HSE06 on r2SCAN geometries run on a-Ga2O3, Ga atom (neighbours O at 1.84, 1.91, 1.97 and 2.01 Å; H at 1.71 Å; nearest metal Ga at 2.85 Å; 1.71 Å from the defect) at an O vacancy holding two H (charge +2; as one H on metal and a hydroxyl; the missing O was bonded to 3 Ga; nearest metals Ga at 1.8 Å, Ga at 1.9 Å, Ga at 2.4 Å, Ga at 3.1 Å and Ga at 3.5 Å) (remark: such values missed their lab check; a learned potential made the glass; the sign means little, as η is near 1) finished: NQCC C_Q for Ga-71 = 14.6 MHz, asymmetry ηQ of the quadrupole coupling tensor = 0.95
HSE06 on r2SCAN geometries run on amorphous ternary oxide containing gallium and zinc in a mole ratio of 5 to 1, Ga atom (bonded to 5 O; 3.98 Å from the defect) at an O vacancy holding one H (charge -1; as H on metal; the missing O was bonded to 3 Ga; nearest metals Ga at 1.5 Å, Ga at 1.7 Å, Ga at 2.1 Å, Ga at 3.2 Å and Ga at 3.4 Å) (remark: such values missed their lab check; a learned potential made the glass; metals trap two of the electrons, and in HSE06 such forms are almost never as stable as charge +1) finished: NQCC C_Q for Ga-71 = 15.5 MHz
LAK on r2SCAN geometries run on non-crystalline InGaZnO4 formed by cooling at 3 kelvin per picosecond, Ga atom (bonded to 5 O; 3.89 Å from the defect) at an O vacancy (charge +2; the missing O was bonded to 1 In, 1 Ga and 2 Zn; nearest metals Ga at 1.9 Å, In at 2.1 Å, Zn at 2.5 Å, Zn at 2.5 Å and In at 3.7 Å) (remark: such values missed their lab check; a learned potential made the glass) finished: NQCC C_Q for Ga-71 = 21.5 MHz
HSE06 on r2SCAN geometries run on amorphous In-Ga-Zn oxide (In:Ga:Zn = 1:1:4), Ga atom (bonded to 4 O; 3.95 Å from the defect) at an O vacancy holding two H (charge +2; as one H on metal and a hydroxyl; the missing O was bonded to 2 Ga and 1 Zn; nearest metals Ga at 1.8 Å, Zn at 1.9 Å, Ga at 2.0 Å, Ga at 3.2 Å and Ga at 3.4 Å) (remark: such values missed their lab check; a learned potential made the glass) finished: NQCC C_Q for Ga-71 = -26.8 MHz
LAK on r2SCAN geometries run on In-Ga-Zn oxide (amorphous, 1:1:2 metal atomic ratio), Ga atom (bonded to 5 O; 3.99 Å from the defect) at interstitial H (charge -1; as a hydroxyl; nearest metals Zn at 2.3 Å, Zn at 2.5 Å, Zn at 2.6 Å, In at 2.9 Å and Zn at 2.9 Å) (remark: such values missed their lab check; a learned potential made the glass; it may ionize in a larger cell; metals trap two of the electrons, and in HSE06 such forms are almost never as stable as charge +1; includes a lasting rearrangement of the glass) finished: NQCC C_Q for Ga-71 = -22.5 MHz
r2SCAN run on amorphous ternary oxide containing indium and gallium in a mole ratio of 1 to 2, Ga atom (bonded to 5 O; 2.84 Å from the defect) at interstitial H (charge -1; as H on metal; nearest metals In at 1.8 Å, In at 2.0 Å, Ga at 2.8 Å, In at 3.0 Å and In at 3.6 Å) (remark: such values missed their lab check; a learned potential made the glass; usually not the lowest form at this charge; includes a lasting rearrangement of the glass; the sign means little, as η is near 1) finished: NQCC C_Q for Ga-71 = 16.6 MHz, asymmetry ηQ of the quadrupole coupling tensor = 0.90
r2SCAN with semicore states run on In-Ga-Zn oxide (amorphous, 1:4:1 metal atomic ratio), Ga atom (bonded to 4 O at 1.81 to 1.86 Å), quenched sample no. 1, free of defects (remark: such values missed their lab check; a learned potential made the glass) finished: NQCC C_Q for Ga-71 = 20.5 MHz
LAK on r2SCAN geometries run on In-Ga-Zn oxide (amorphous, 1:3:2 metal atomic ratio), Ga atom (bonded to 4 O; 3.78 Å from the defect) at an O vacancy (charge +2; the missing O was bonded to 1 In and 2 Ga; nearest metals Ga at 2.2 Å, In at 2.6 Å, Ga at 3.0 Å, Zn at 3.4 Å and In at 3.5 Å) (remark: such values missed their lab check; a learned potential made the glass; includes a lasting rearrangement of the glass) finished: NQCC C_Q for Ga-71 = -7.2 MHz
r2SCAN run on In-Ga-Zn oxide (amorphous, 1:3:6 metal atomic ratio), Ga atom (bonded to 4 O; 3.47 Å from the defect) at interstitial H (charge -1; as H on metal; nearest metals Zn at 1.7 Å, In at 1.8 Å, In at 2.7 Å, Zn at 3.3 Å and In at 3.4 Å) (remark: such values missed their lab check; a learned potential made the glass; usually not the lowest form at this charge) finished: NQCC C_Q for Ga-71 = -14.3 MHz, asymmetry ηQ of the quadrupole coupling tensor = 0.74
r2SCAN run on amorphous ternary oxide containing indium and gallium in a mole ratio of 1 to 5, Ga atom (bonded to 5 O; 2.36 Å from the defect) at interstitial H (charge +1; as a hydroxyl; nearest metals Ga at 2.4 Å, Ga at 2.5 Å, In at 2.5 Å, Ga at 2.8 Å and Ga at 2.9 Å) (remark: such values missed their lab check; a learned potential made the glass) finished: NQCC C_Q for Ga-71 = 22.8 MHz, asymmetry ηQ of the quadrupole coupling tensor = 0.32
HSE06 on r2SCAN geometries run on amorphous ternary oxide containing indium and gallium in a mole ratio of 1 to 1, Ga atom (bonded to 5 O; 2.52 Å from the defect) at interstitial H (charge +1; as a hydroxyl; nearest metals Ga at 2.4 Å, Ga at 2.5 Å, In at 2.5 Å, In at 2.6 Å and Ga at 3.1 Å) (remark: such values missed their lab check; a learned potential made the glass) finished: NQCC C_Q for Ga-71 = 21.1 MHz
LAK on r2SCAN geometries run on In-Ga-Zn oxide (amorphous, 2:2:1 metal atomic ratio), Ga atom (bonded to 5 O; 3.63 Å from the defect) at interstitial H (charge -1; as H on metal; nearest metals Ga at 1.7 Å, Zn at 1.7 Å, In at 3.0 Å, Ga at 3.0 Å and In at 3.2 Å) (remark: such values missed their lab check; a learned potential made the glass; usually not the lowest form at this charge; includes a lasting rearrangement of the glass) finished: NQCC C_Q for Ga-71 = 16.5 MHz
HSE06 on r2SCAN geometries run on In-Ga-Zn oxide (amorphous, 2:1:1 metal atomic ratio), Ga atom (bonded to 4 O at 1.79 to 1.90 Å), quenched sample no. 5, free of defects (remark: such values missed their lab check; a learned potential made the glass) finished: NQCC C_Q for Ga-71 = 17.2 MHz
HSE06 on r2SCAN geometries run on In-Ga-Zn oxide (amorphous, 3:2:1 metal atomic ratio), Ga atom (bonded to 4 O at 1.80 to 1.93 Å), quenched sample no. 1, free of defects (remark: such values missed their lab check; a learned potential made the glass) finished: NQCC C_Q for Ga-71 = 27.3 MHz
HSE06 on r2SCAN geometries run on amorphous ternary oxide containing gallium and zinc in a mole ratio of 1 to 1, Ga atom (bonded to 4 O; 2.70 Å from the defect) at an O vacancy holding two H (charge 0; as two H on metals; the missing O was bonded to 2 Ga and 2 Zn; nearest metals Ga at 1.9 Å, Zn at 2.3 Å, Zn at 2.7 Å, Zn at 3.0 Å and Ga at 3.0 Å) (remark: such values missed their lab check; a learned potential made the glass) finished: NQCC C_Q for Ga-71 = 12.2 MHz
HSE06 on r2SCAN geometries run on In-Ga-Zn oxide (amorphous, 4:2:3 metal atomic ratio), Ga atom (bonded to 4 O; 3.99 Å from the defect) at an O vacancy holding two H (charge +2; as one H on metal and a hydroxyl; the missing O was bonded to 3 In; nearest metals In at 2.0 Å, In at 2.2 Å, In at 2.2 Å, Ga at 3.0 Å and Zn at 3.1 Å) (remark: such values missed their lab check; a learned potential made the glass) finished: NQCC C_Q for Ga-71 = 25.1 MHz
HSE06 on r2SCAN geometries run on In-Ga-Zn oxide (amorphous, 2:3:1 metal atomic ratio), Ga atom (bonded to 4 O; 3.71 Å from the defect) at an O vacancy holding one H (charge +1; as H on metal; the missing O was bonded to 1 In, 2 Ga and 1 Zn; nearest metals Ga at 2.0 Å, Ga at 2.2 Å, Zn at 2.2 Å, In at 2.6 Å and Ga at 2.9 Å) (remark: such values missed their lab check; a learned potential made the glass; includes a lasting rearrangement of the glass; the sign means little, as η is near 1) finished: NQCC C_Q for Ga-71 = 7.7 MHz
r2SCAN run on amorphous ternary oxide containing gallium and zinc in a mole ratio of 2 to 1, Ga atom (bonded to 4 O and 1 H; to 4 O without the defect; 1.86 Å from the defect) at interstitial H (charge -1; as H on metal; nearest metals Ga at 1.6 Å, Ga at 1.9 Å, Ga at 2.6 Å, Zn at 2.7 Å and Zn at 3.2 Å) (remark: such values missed their lab check; a learned potential made the glass; usually not the lowest form at this charge; the sign means little, as η is near 1) finished: NQCC C_Q for Ga-71 = 26.7 MHz, asymmetry ηQ of the quadrupole coupling tensor = 1